ωB97X-D3(BJ) run on TS(Mo(C6H6)(CO)2 + H2O → MoH(C6H6)(OH)(CO)2, gas-phase oxidative addition), singlet path finished: r(O–H) for the bond being broken = 1.52 Å, MBO of the breaking O–H bond = 0.26, Mo···O separation in the nascent bond = 2.16 Å, Mayer bond order (MBO) of the Mo–O bond being formed = 0.62, Mo···H separation in the nascent bond = 1.71 Å, Mayer bond order (MBO) of the Mo–H bond being formed = 0.46